Simulation summary

Within transition-state theory on rev-vdW-DF2//r2SCAN+rVV10, MoO2Br2 adsorbed on a full inhibitor layer of (dimethylamino)trimethylsilane (bound by SiMe3(NMe2) + H* → SiC3H9* + C2H7N; 2.7 per nm²), less one molecule per cell, on a-Al2O3 with an OH site density of 7.2 sites/nm² (cell footprint 1.11 nm²) (remark: not checked against measurements; one patch of a glass that a learned potential made; the slab has a lower form; with estimated vibrations) is found to have a Arrhenius activation energy of molecular desorption (400 °C) of 1.22 eV, a log10 of the rate constant of molecular desorption in s⁻¹ (250 °C) of 5.6, a log10 of the rate constant of molecular desorption in s⁻¹ (400 °C) of 8.3 and a log10 of the rate constant of molecular desorption in s⁻¹ (550 °C) of 9.9.
PCl3 adsorbed on a-SiO2 with an OH site density of 4.1 sites/nm² (cell footprint 1.45 nm²) was studied in transition-state theory on rev-vdW-DF2//r2SCAN+rVV10 (remark: not checked against measurements; one patch of a glass that a learned potential made; the slab has a lower form), where its Arrhenius activation energy of molecular desorption (250 °C) equals 0.47 eV, its log10 of the rate constant of molecular desorption in s⁻¹ (150 °C) equals 10.3, its log10 of the rate constant of molecular desorption in s⁻¹ (250 °C) equals 11.4, its log10 of the rate constant of molecular desorption in s⁻¹ (350 °C) equals 12.1 and its log10 of the rate constant of molecular desorption in s⁻¹ (450 °C) equals 12.6.
Dimethylbis(methylcyclopentadienyl)hafnium adsorbed on a full inhibitor layer of butanethiol (bound by BuSH + OH* → C4H9S* + H2O; 3.3 per nm²), less one molecule per cell, on a-HfO2 with an OH site density of 6.7 sites/nm² (cell footprint 1.19 nm²) was studied in transition-state theory on ωB97M-V//r2SCAN+rVV10 (remark: not checked against measurements; one patch of a glass that a learned potential made; with estimated vibrations), where its Arrhenius activation energy of molecular desorption (250 °C) equals 0.90 eV, its log10 of the rate constant of molecular desorption in s⁻¹ (150 °C) equals 7.6, its log10 of the rate constant of molecular desorption in s⁻¹ (250 °C) equals 9.7 and its log10 of the rate constant of molecular desorption in s⁻¹ (350 °C) equals 11.0.
Bis(ethylcyclopentadienyl)ruthenium adsorbed on a full inhibitor layer of (dimethylamino)trimethylsilane (bound by SiMe3(NMe2) → SiC5H14N* + ½ H2; 2.0 per nm²), less one molecule per cell, on bare tungsten(110) (cell footprint 1.48 nm²) was studied in transition-state theory on r2SCAN+rVV10 (remark: not checked against measurements; with estimated vibrations), where its Arrhenius activation energy of molecular desorption (250 °C) equals 1.63 eV, its log10 of the prefactor of molecular desorption in s⁻¹ (250 °C) equals 18.7, its log10 of the rate constant of molecular desorption in s⁻¹ (150 °C) equals -0.8, its log10 of the rate constant of molecular desorption in s⁻¹ (250 °C) equals 3.0 and its log10 of the rate constant of molecular desorption in s⁻¹ (350 °C) equals 5.5.
Tetrakis(dimethylamido)hafnium adsorbed on a full inhibitor layer of CF3COOH (bound by CF3COOH → C2O2F3* + ½ H2; 6.3 per nm²), less one molecule per cell, on bare ruthenium(0001) (cell footprint 1.57 nm²) was studied in transition-state theory on rev-vdW-DF2//r2SCAN+rVV10 (remark: not checked against measurements; the adsorbed precursor is ionized, so this holds only at about one per cell; with estimated vibrations), where its Arrhenius activation energy of molecular desorption (250 °C) equals 0.65 eV, its log10 of the rate constant of molecular desorption in s⁻¹ (150 °C) equals 11.4 and its log10 of the rate constant of molecular desorption in s⁻¹ (250 °C) equals 12.9.
(benzene)(1,3-cyclohexadiene)ruthenium adsorbed on H-terminated Si(100)-(2×1), one H per surface dimer atom (cell footprint 1.18 nm²) was studied in transition-state theory on optB88-vdW//r2SCAN+rVV10 (remark: not checked against measurements), where its Arrhenius activation energy of molecular desorption (250 °C) equals 0.63 eV, its log10 of the rate constant of molecular desorption in s⁻¹ (150 °C) equals 9.7, its log10 of the rate constant of molecular desorption in s⁻¹ (250 °C) equals 11.2, its log10 of the rate constant of molecular desorption in s⁻¹ (350 °C) equals 12.2 and its log10 of the rate constant of molecular desorption in s⁻¹ (450 °C) equals 12.8.
Within transition-state theory on HSE06-D3(BJ)//r2SCAN+rVV10, bis(cyclopentadienyl)ruthenium adsorbed on a full inhibitor layer of acetylacetone (enol) (bound by Hacac + NH2* → C5H7O2* + NH3; 3.4 per nm²) on amorphous Si3N4 with 4.3×10¹⁴ cm⁻² NH2 and 4.3×10¹⁴ cm⁻² NH (cell footprint 1.16 nm²) (remark: not checked against measurements; one patch of a glass that a learned potential made; the slab has a lower form; with estimated vibrations) is found to have a Arrhenius activation energy of molecular desorption (250 °C) of 0.51 eV, a log10 of the rate constant of molecular desorption in s⁻¹ (150 °C) of 10.2, a log10 of the rate constant of molecular desorption in s⁻¹ (250 °C) of 11.4 and a log10 of the rate constant of molecular desorption in s⁻¹ (350 °C) of 12.2.
H2 adsorbed on a full inhibitor layer of acetylacetone (enol) (bound by Hacac + OH* → C5H7O2* + H2O; 3.1 per nm²) on a-Ta2O5 with an OH site density of 4.7 sites/nm² (cell footprint 1.27 nm²) was studied in transition-state theory on r2SCAN+rVV10 (remark: this method missed its lab check on layers' densities and losses; one patch of a glass that a learned potential made; the slab has a lower form), where its Arrhenius activation energy of molecular desorption (250 °C) equals 0.00 eV, its log10 of the prefactor of molecular desorption in s⁻¹ (250 °C) equals 12.5, its log10 of the rate constant of molecular desorption in s⁻¹ (150 °C) equals 12.5, its log10 of the rate constant of molecular desorption in s⁻¹ (250 °C) equals 12.5, its log10 of the rate constant of molecular desorption in s⁻¹ (350 °C) equals 12.5 and its log10 of the rate constant of molecular desorption in s⁻¹ (450 °C) equals 12.5.
MoO2Br2 adsorbed on AlN(0001), with NH2 on three in four of the top Al atoms and NH3 on the rest (1.00 nm² cell) was studied in transition-state theory on r2SCAN+rVV10 (remark: not checked against measurements; includes a surface proton's move; the polar slab has an unscreened field), where its Arrhenius activation energy of molecular desorption (250 °C) equals 0.68 eV, its log10 of the prefactor of molecular desorption in s⁻¹ (250 °C) equals 19.0, its log10 of the rate constant of molecular desorption in s⁻¹ (150 °C) equals 10.9 and its log10 of the rate constant of molecular desorption in s⁻¹ (250 °C) equals 12.4.
Within transition-state theory on rev-vdW-DF2//r2SCAN+rVV10, tricarbonyl(trimethylenemethane)ruthenium adsorbed on bare Mo(110) (1.12 nm² cell) (remark: this method missed its lab check on desorption; the adsorbed molecule has a nearly broken bond) is found to have a Arrhenius activation energy of molecular desorption (250 °C) of 5.29 eV, a log10 of the rate constant of molecular desorption in s⁻¹ (150 °C) of -42.7, a log10 of the rate constant of molecular desorption in s⁻¹ (250 °C) of -30.7, a log10 of the rate constant of molecular desorption in s⁻¹ (350 °C) of -22.5 and a log10 of the rate constant of molecular desorption in s⁻¹ (450 °C) of -16.6.
H2O adsorbed on a full inhibitor layer of 3-hexyne (bound by hexyne + H* → C6H11*; 2.7 per nm²) on a-TiO2 with an OH site density of 4.1 sites/nm² (cell footprint 1.46 nm²) was studied in transition-state theory on r2SCAN+rVV10 (remark: this method missed its lab check on layers' densities and losses; one patch of a glass that a learned potential made), where its Arrhenius activation energy of molecular desorption (250 °C) equals 0.78 eV, its log10 of the prefactor of molecular desorption in s⁻¹ (250 °C) equals 16.2, its log10 of the rate constant of molecular desorption in s⁻¹ (150 °C) equals 7.0, its log10 of the rate constant of molecular desorption in s⁻¹ (250 °C) equals 8.8, its log10 of the rate constant of molecular desorption in s⁻¹ (350 °C) equals 9.9 and its log10 of the rate constant of molecular desorption in s⁻¹ (450 °C) equals 10.8.
Phenylphosphonic acid adsorbed on pristine (100) surface of TiN (cell footprint 1.16 nm²) was studied in transition-state theory on rev-vdW-DF2//r2SCAN+rVV10 (remark: not checked against measurements), where its Arrhenius activation energy of molecular desorption (250 °C) equals 1.68 eV, its log10 of the rate constant of molecular desorption in s⁻¹ (150 °C) equals 0.3, its log10 of the rate constant of molecular desorption in s⁻¹ (250 °C) equals 4.2, its log10 of the rate constant of molecular desorption in s⁻¹ (350 °C) equals 6.7 and its log10 of the rate constant of molecular desorption in s⁻¹ (450 °C) equals 8.6.
Within transition-state theory on ωB97M-V//r2SCAN+rVV10, HfCl4 adsorbed on hydroxylated monoclinic ZrO2(-111), with 4.5 bridging OH per nm² (1.33 nm² cell) (remark: not checked against measurements; includes a rearrangement of the surface) is found to have a Arrhenius activation energy of molecular desorption (250 °C) of 3.60 eV, a log10 of the rate constant of molecular desorption in s⁻¹ (150 °C) of -25.6, a log10 of the rate constant of molecular desorption in s⁻¹ (250 °C) of -17.3, a log10 of the rate constant of molecular desorption in s⁻¹ (350 °C) of -11.8 and a log10 of the rate constant of molecular desorption in s⁻¹ (450 °C) of -7.8.
Within transition-state theory on rev-vdW-DF2//r2SCAN+rVV10, HfCl4 adsorbed on a full inhibitor layer of aniline (bound by aniline → C6H6N* + ½ H2; 4.3 per nm²), less one molecule per cell, on pristine (110) surface of NiAl (cell footprint 0.92 nm²) (remark: not checked against measurements; with estimated vibrations) is found to have a Arrhenius activation energy of molecular desorption (250 °C) of 0.42 eV, a log10 of the rate constant of molecular desorption in s⁻¹ (150 °C) of 11.3, a log10 of the rate constant of molecular desorption in s⁻¹ (250 °C) of 12.3 and a log10 of the rate constant of molecular desorption in s⁻¹ (350 °C) of 12.9.
Within transition-state theory on r2SCAN+rVV10, MoCl5 adsorbed on a full inhibitor layer of acetic acid (bound by AcOH → C2H3O2* + ½ H2; 6.8 per nm²) on bare cobalt(0001) (cell footprint 1.47 nm²) (remark: not checked against measurements; each molecule is taken to wait as the bound ion; the adsorbed precursor is ionized, so this holds only at about one per cell; with estimated vibrations) is found to have a Arrhenius activation energy of molecular desorption (400 °C) of 1.65 eV, a log10 of the prefactor of molecular desorption in s⁻¹ (400 °C) of 16.8, a log10 of the rate constant of molecular desorption in s⁻¹ (250 °C) of 0.9, a log10 of the rate constant of molecular desorption in s⁻¹ (400 °C) of 4.5 and a log10 of the rate constant of molecular desorption in s⁻¹ (550 °C) of 6.7.